Computed values

Q: What does MS2 give for Cs$_{10}$AgAuO$_{4}$Te$_{2}$ (No. 139) (remark: doubtful)?
A: The hole mass (harmonic mean over directions) is 2.002 m_e.

Q: What does HSE06 hybrid DFT give for the point defect V$_{\mathrm{O}}^{×}$ (site 4 of 7) in H$_{2}$Ti$_{6}$O$_{13}$ (No. 12) (42-atom simulation cell) (remark: doubtful: the cell isn't fully relaxed)?
A: The calculated widest gap near the Fermi level is 2.772 eV, the calculated gap between filled and empty levels is 1.651 eV, the net spin moment of the cell is 2 μB and the largest spin moment on one atom is 0.702 μB.

Q: What does r2SCAN meta-GGA give for the (110) surface of Fr$_{2}$Pd$_{3}$Te$_{4}$ (No. 69) (8.9 Å thick)?
A: The work function is 3.44 eV.

Q: What does optB88-vdW give for Ti$_{5}$Al$_{2}$C$_{3}$ (No. 166)?
A: The density of states within about 0.4 eV of the Fermi level is 0.360 states/eV per atom.

Q: What does r2SCAN meta-GGA give for the (110) surface of Heusler TaNi$_{2}$Ga (8.4 Å thick)?
A: The density of states within about 0.2 eV of the Fermi level is 0.673 states/eV per atom.

Task: estimate the DFT-LDA result for Sb substituting for Se in Cd3SeTe2 (Cc) (1 in 6) (remark: doubtful).
Answer: net spin moment of the cell 0.265 μB and largest spin moment on one atom 0.097 μB

Q: What does TASK give for a sheet of TiS$_{2}$I$_{2}$?
A: The electron affinity is 4.83 eV.

Q: What does r2SCAN meta-GGA give for the point defect Ni$_{\mathrm{Cu}}$ in Co$_{2}$AgCu (No. 139) (1 of 9 replaced)?
A: The density of states within about 0.4 eV of the Fermi level is 0.623 states/eV per atom, the spin polarisation near the Fermi level is -57.93 %, the net spin moment of the cell is 33.86 μB and the largest spin moment on one atom is 1.958 μB.

Q: What does PET-OMat-S (machine-learned potential) give for the (100) surface of Ir$_{2}$Zn$_{2}$B (No. 127) (5.7 Å thick)?
A: The surface energy is 2.01 J/m².

Task: estimate the TASK result for the point defect P$_{\mathrm{Sb}}$ (next to 3 Ni, 1 Rh and 6 Ti) in Ti$_{2}$RhNiSb$_{2}$ (No. 160) (1 of 8 replaced) (remark: doubtful: the cells may be in different spin or electronic states, so their differences needn't come from the stated change).
Answer: density of states within about 0.4 eV of the Fermi level 0.524 states/eV per atom

Task: estimate the r²SCAN+D3(BJ)-ATM result for the (100) surface of RbNbAsO$_{5}$Cl (No. 129) (6.7 Å thick).
Answer: surface energy 0.50 J/m²

Task: estimate the DFT (PBEsol) result for a (100) film of InBiS$_{2}$ (ca. 12 Å thick, in the ordered crystal's own setting, outermost S sites occupied by Te).
Answer: density of states within about 0.2 eV of the Fermi level 0.159 states/eV per atom

Task: estimate the r2SCAN meta-GGA result for the point defect Na$_{\mathrm{Sr}}$ (next to 8 Ag and 4 Zn) in Sr$_{2}$Ag$_{3}$Zn (No. 69) (1 of 12 replaced).
Answer: substitution energy 1.07 eV

Task: estimate the HSEsol result for the (110) surface of calcium tin oxide (No. 63) (12.0 Å thick).
Answer: calculated smallest direct gap 3.187 eV

Task: estimate the DFT (PBEsol) result for Nb2WCrC2 (niobium tungsten chromium carbide) (P4mm) (remark: without LO-TO splitting).
Answer: top optical phonon 689 cm⁻¹

Task: estimate the r2SCAN meta-GGA result for Ca$_{4}$Al$_{3}$GaO$_{10}$ (No. 8).
Answer: mean distance from Ga to its 4 nearest neighbours 1.854 Å and mean distance from Al to its 4 nearest neighbours 1.849 Å

Q: What does HISS give for the (100) surface of Sr$_{2}$NiO$_{3}$Cl (No. 129) (9.5 Å thick)?
A: The calculated band gap is 0.00 eV.

Task: estimate the DFT (PBEsol) result for the point defect Cu$_{\mathrm{Au}}$ (next to 10 Au and 2 Sc) in ScAu$_{5}$ (No. 189) (1 of 30 replaced).
Answer: substitution energy 0.17 eV

Q: What does rev-vdW-DF2 give for the (001) surface of YWN2 (Pnma) (10.4 Å film)?
A: The work function is 4.53 eV.

Q: What does MACE-MPA-0 (machine-learned potential) give for Ba$_{2}$AlSnAs (No. 11)?
A: The bulk modulus is 24 GPa.

Q: What does MACE-MPA-0 (machine-learned potential) give for the point defect V$_{\mathrm{Pd}}^{×}$ in CePdSb$_{2}$ (No. 129) (32-atom cell, μ$_{i}$ = μ$_{i}$(pure element))?
A: The defect formation energy is 1.09 eV.

Q: What does HSE06 hybrid DFT give for the (001) surface of TaTi4C5 (I4/m) (8.7 Å film)?
A: The density of states within about 0.2 eV of the Fermi level is 0.132 states/eV per atom.

Q: What does r2SCAN meta-GGA give for the point defect Sb$_{\mathrm{Si}}$ (next to 1 Mo, 5 Si and 4 W) in TaW$_{2}$Mo$_{2}$Si$_{10}$ (No. 139) (2.5% Sb substitution)?
A: The density of states within about 0.4 eV of the Fermi level is 0.151 states/eV per atom.

Q: What does vdW-DF give for the point defect Zn$_{\mathrm{Al}}$ (site 1 of 4) in NiCu$_{3}$Al$_{2}$ (No. 156) (25% Zn substitution) (remark: doubtful: the cells may be in different spin or electronic states, so their differences needn't come from the stated change)?
A: The density of states within about 0.4 eV of the Fermi level is 0.491 states/eV per atom and the net spin moment of the cell is 0.149 μB.

Experimentally, TaTe2 (phase not stated) has a density of 9.4 g/cm³ (monoclinic).
Task: estimate the rev-vdW-DF2 result for TaTe2 (Cm).
Answer: lattice constant a 6.379 Å, lattice constant b 3.685 Å, lattice constant c 13.82 Å, density 9.029 g/cm³, mean distance to the nearest neighbour 2.797 Å and mean distance from Te to its 3 nearest neighbours 2.799 Å

Task: estimate the PBEsol+DMFT result for the point defect Ga$_{\mathrm{Ni}}$ in LaNiO$_{2}$ (No. 123) (1 of 8 replaced).
Answer: largest lasting moment of a d shell in the paramagnet 0.892 μB and largest instantaneous moment of a d shell 1.104 μB

Task: estimate the DFT (PBEsol) result for a neutral Se vacancy (site 1 of 7) in Zn8SSe7 (P3m1) (48-atom cell, from the pure elements).
Answer: defect formation energy 3.55 eV

Task: estimate the HSE12 result for the (10-10) surface of CsKNa$_{2}$Te$_{2}$ (No. 164) (13.9 Å thick).
Answer: ionization potential 4.61 eV

Q: What does r2SCAN meta-GGA give for the point defect Sc$_{\mathrm{Hf}}$ (15-fold site) in Hf$_{5}$Si$_{3}$ (No. 193) (10% Sc substitution)?
A: The lattice constant a is 7.863 Å, the lattice constant c is 5.510 Å, the mean distance from the doped site to its 15 nearest neighbours is 3.187 Å and the change in volume per atom is 0.611 %.

Q: What does r²SCAN+D3(BJ)+SOC give for the point defect Sb$_{\mathrm{Ge}}$ in SnGe$_{2}$SiO$_{8}$ (No. 10) (1 of 8 replaced)?
A: The calculated widest gap near the Fermi level is 2.278 eV and the calculated gap between filled and empty levels is 0.000 eV.

Q: What does HSE06 hybrid DFT give for Co$_{2}$In$_{2}$SnSb (No. 8)?
A: The density of states within about 0.4 eV of the Fermi level is 0.474 states/eV per atom.

Task: estimate the r²SCAN+SOC result for the point defect Mo$_{\mathrm{Pt}}^{×}$ in TiMo$_{5}$PtAl (No. 25) (32-atom simulation cell).
Answer: density of states within about 0.4 eV of the Fermi level 0.854 states/eV per atom